Simulation summary

- B2 YZn (Pm-3m): LDA (remark: doubtful) mean Fermi velocity 2.736 10⁵ m/s
- Ge6SSe2Te3 (C2): LDA computed band gap 0.21 eV
- Si3Ge8C (Pm): LDA volume 19.5 Å³/atom
- Sn2Ge3Se3Te2 (R3m), [010] axis strained by +2.4%, remaining dimensions unchanged: HSE06 (remark: doubtful: the step to a band edge, which was taken from another method's bands, may not hold here) computed smallest direct gap 0.385 eV